Computed values

amorphous SiO2 with 4.1 OH per nm², reaction Ru(tmm)(CO)3 → Ru(tmm)(CO)2* + CO (Ru(tmm)(CO)3 = tricarbonyl(trimethylenemethane)ruthenium) at a full inhibitor layer of (dimethylamino)dimethyl(octyl)silane (bound by SiMe2(nOct)(NMe2) + H* → SiC10H23* + C2H7N; 2.8 per nm²), less one molecule per cell,, 1.45 nm² cell / optB88-vdW//r²SCAN+rVV10 (remark: not checked against measurements; an unconfirmed saddle; one patch of a glass that a learned potential made; the reference layer relaxed to a lower form; the slab has a lower form) / transition-state energy relative to the separated reactants: 0.89 eV / E_a from the adsorbed state: 1.84 eV / shift of the transition-state energy by the inhibitor, inhibited less uninhibited surface, each at its best site: 0.19 eV
bare W(110) slab, reaction Hf(MeCp)2Me2 → Hf(MeCp)Me2* + MeCp* (Hf(MeCp)2Me2 = dimethylbis(methylcyclopentadienyl)hafnium) at a full inhibitor layer of acetic acid (bound by AcOH → C2H3O2* + ½ H2; 7.4 per nm²), supercell area of 1.48 nm² / r²SCAN+rVV10 (remark: not checked against measurements; a surface atom is drawn up, over an unknown barrier; from a constrained structure, not a true saddle; the inhibitors move aside, over an unknown barrier) / transition-state energy relative to the separated reactants: 9.49 eV / E_a from the adsorbed state: 9.97 eV
amorphous HfO₂ with 6.7 OH/nm², diethylzinc adsorbed on a full inhibitor layer of (dimethylamino)trimethylsilane (bound by SiMe3(NMe2) + H* → SiC3H9* + C2H7N; 2.5 per nm²), supercell area of 1.19 nm² / ωB97M-V//r²SCAN+rVV10 (remark: not checked against measurements; one patch of a glass that a learned potential made) / molecular adsorption energy (negative if bound): -0.68 eV
amorphous Al₂O₃ with 7.2 OH/nm², MoCl5 adsorbed on a full inhibitor layer of isopropanol (bound by iPrOH + OH* → C3H7O* + H2O; 3.6 per nm²), supercell area of 1.11 nm² / HSE06-D3(BJ)//r²SCAN+rVV10 (remark: not checked against measurements; one patch of a glass that a learned potential made; the slab has a lower form) / molecular adsorption energy (negative if bound): -0.50 eV
Si(110), with one H on each top Si atom, reaction MoCl5 → MoCl4* + Cl* (opening one of the surface's Si-Si bonds), 1.25 nm² cell, gas at 10 Pa / transition-state theory on r²SCAN+rVV10 (remark: this method missed its lab check on sticking probabilities; a higher saddle may lie on the way; a spin crossing wasn't calculated; other bonds change too; the product can fall back, so it assumes a further step that takes 1 s; with estimated vibrations) / log10 of the site-normalized net reaction rate in s⁻¹ at 150 °C, with competing channels neglected: -15.5 / log10 of the site-normalized net reaction rate in s⁻¹ at 250 °C, with competing channels neglected: -15.1 / log10 of the site-normalized net reaction rate in s⁻¹ at 350 °C, with competing channels neglected: -14.9 / log10 of the site-normalized net reaction rate in s⁻¹ at 450 °C, with competing channels neglected: -14.7
bare Ru(0001) slab, reaction Si(NCO)4 → Si(NCO)3* + NCO*, 1.01 nm² slab cell, gas phase at 10 Pa / transition-state theory on rev-vdW-DF2//r²SCAN+rVV10 (remark: this method missed its lab check on sticking probabilities; a lower path may exist) / activation energy of the reaction from the adsorbed state, from the local Arrhenius slope at 250 °C: 0.91 eV / log10 of the rate constant from the adsorbed state in s⁻¹ at 250 °C: 4.4 / log10 of the back-reaction rate constant in s⁻¹ at 250 °C: 5.4 / log10 of the site-normalized forward reaction rate in s⁻¹ at 250 °C, treating the reaction as irreversible: 4.0
bare Cu(111) slab, reaction [C4H9S]* + Ru(EtCp)(dmpd) → dmpd* + [C4H9S]Ru(EtCp) (Ru(EtCp)(dmpd) = (2,4-dimethylpentadienyl)(ethylcyclopentadienyl)ruthenium) at a full inhibitor layer of butanethiol (bound by BuSH → C4H9S* + ½ H2; 6.1 per nm²), less one molecule per cell,, supercell area of 1.48 nm² / rev-vdW-DF2//r²SCAN+rVV10 (remark: not checked against measurements; an inhibitor lifts off the surface, over an unknown barrier; from a constrained structure, not a true saddle; its electronic state is in doubt) / transition-state energy relative to the separated reactants: 4.62 eV / E_a from the adsorbed state: 5.16 eV
bare Co(0001) slab, reaction HfCpCl3 → Hf(C5H5)Cl2* + Cl* (HfCpCl3 = trichloro(cyclopentadienyl)hafnium), supercell area of 0.84 nm² / RPBE//r²SCAN+rVV10 (remark: r2SCAN+rVV10 missed its lab check on barriers) / E_a from the adsorbed state: 0.01 eV / transition-state energy relative to the separated reactants: 0.44 eV
β-Si₃N₄(0001) terminated with 6.0 Cl/nm² and 6.0 NH/nm², reaction HfCl4 → HfCl4 (which only trades Cl with the surface, and is left with no bond to it), 1.50 nm² slab cell, gas phase at 10 Pa / transition-state theory on HSE06-D3(BJ)//r²SCAN+rVV10 (remark: r2SCAN+rVV10 missed its lab check on sticking probabilities) / activation energy of the reaction from the adsorbed state, from the local Arrhenius slope at 250 °C: 1.70 eV / log10 of the rate constant from the adsorbed state in s⁻¹ at 250 °C: -4.5 / log10 of the site-normalized forward reaction rate in s⁻¹ at 250 °C, treating the reaction as irreversible: -13.1
Co native oxide surface model: wurtzite CoO(0001), 5.7 OH/nm², all bridging, tetrakis(dimethylamido)hafnium adsorbed on a full inhibitor layer of butylphosphonic acid (bound by BuPO3H2 → PC4H10O3* + H*; 2.8 per nm²), 1.40 nm² slab cell, gas phase at 10 Pa / transition-state theory on rev-vdW-DF2//r²SCAN+rVV10 (remark: not checked against measurements; this method nearly closes the oxide's gap; with estimated vibrations) / log10(equilibrium coverage) of the molecularly adsorbed species at 250 °C, as a fraction of sites and with reactions neglected: -7.8
bare (100) face of TiN, reaction [C2H6N]* + Ru(EtCp)(NC4H4) → EtCp* + [C2H6N]Ru(NC4H4) (Ru(EtCp)(NC4H4) = (ethylcyclopentadienyl)(pyrrolyl)ruthenium) at a full inhibitor layer of bis(dimethylamino)dimethylsilane (bound by SiMe2(NMe2)2 → SiC4H12N* + C2H6N*; 1.1 per nm²), 1.78 nm² slab cell, gas phase at 10 Pa / transition-state theory on rev-vdW-DF2//r²SCAN+rVV10 (remark: not checked against measurements; from a constrained structure, not a true saddle; its electronic state is in doubt; the final products' energy is unknown; with estimated vibrations) / log10 of the site-normalized net reaction rate in s⁻¹ at 150 °C, with competing channels neglected: -40.5 / log10 of the site-normalized net reaction rate in s⁻¹ at 250 °C, with competing channels neglected: -33.0 / log10 of the site-normalized net reaction rate in s⁻¹ at 350 °C, with competing channels neglected: -27.8
H-capped germanium (100)-(2×1) surface, one H on each atom of the dimers, reaction MoF6 → MoF5* + F*, supercell area of 1.28 nm² / optB88-vdW//r²SCAN+rVV10 (remark: not checked against measurements) / ΔE, separated reactants → adsorbed products: 0.78 eV
theta-TaN(0001), NH-terminated, with NH filling all sites of the next N layer, reaction N-H* + MoF6 → N-MoF5* + HF, 0.89 nm² slab cell, gas phase at 10 Pa / transition-state theory on r²SCAN+rVV10 (remark: this method missed its lab check on sticking probabilities; its electronic state is in doubt) / log10 of the back-reaction rate constant in s⁻¹ at 250 °C: 1.8 / log10 of the reactive sticking coefficient at 250 °C: -2.4
bare Mo(110) slab, reaction Ru(cymene)(chd) → Ru(cymene)* + chd* (Ru(cymene)(chd) = (1,3-cyclohexadiene)(p-cymene)ruthenium), supercell area of 1.12 nm² / RPBE//r²SCAN+rVV10 (remark: not checked against measurements) / reaction energy to the adsorbed products relative to the separated reactants (annealed surface): -1.21 eV
Si0.5Ge0.5(100)-(2×1), with one H on each dimer atom, reaction GeCl4 → GeCl3* + Cl* (opening one of the surface's Si-Ge bonds), 1.22 nm² cell, gas at 10 Pa / transition-state theory on r²SCAN+rVV10 (remark: this method missed its lab check on sticking probabilities; a lower path may exist; an upper limit; one random arrangement of the alloy; other bonds change too; the product can fall back, so it assumes a further step that takes 1 s; the product may have a lower form; with estimated vibrations) / log10 of the site-normalized net reaction rate in s⁻¹ at 150 °C, with competing channels neglected: -16.8 / log10 of the site-normalized net reaction rate in s⁻¹ at 250 °C, with competing channels neglected: -16.0 / log10 of the site-normalized net reaction rate in s⁻¹ at 350 °C, with competing channels neglected: -15.4 / log10 of the site-normalized net reaction rate in s⁻¹ at 450 °C, with competing channels neglected: -15.0
OH-terminated a-WO₃ (4.1 OH/nm²) as a model for tungsten native oxide, reaction O-H* + MoO2Cl2 → O-MoO2Cl* + HCl at a full inhibitor layer of trimethoxy(propyl)silane (bound by Si(nPr)(OMe)3 + H* → SiC5H13O2* + CH4O; 2.0 per nm²), less one molecule per cell,, 1.46 nm² slab cell, gas phase at 10 Pa / transition-state theory on r²SCAN+rVV10 (remark: not checked against measurements; from a constrained structure, not a true saddle; one patch of a glass that a learned potential made; with estimated vibrations) / activation energy of the reaction from the adsorbed state, from the local Arrhenius slope at 400 °C: 0.44 eV / log10 of the first-order pre-exponential factor for reaction of the adsorbed species in s⁻¹ at 400 °C: 13.2 / log10 of the rate constant from the adsorbed state in s⁻¹ at 400 °C: 10.0 / log10 of the back-reaction rate constant in s⁻¹ at 400 °C: 12.0 / log10 of the reactive sticking coefficient at 400 °C: -1.5